Simulation summary

Within r²SCAN on HSE06 geometries, a calcium atom occupying a silicon lattice site in 4H-SiC in No. 186 (4H polytype, charge +1, spin 3/2, on the quasi-cubic site of Si, about Cs symmetry, nucleus: C with 4 Si at 1.87 to 1.90 Å, 2.79 Å from the atom with the most spin, mean of 3 alike) (remark: a state with opposed spins is lower; the ground state is unsure) is found to have a Voronoi spin population of the atom of 0.055 electrons.